- Sn2Si3CGe4 (Cm): PBE mean distance from Sn to its nearest neighbour 2.436 Å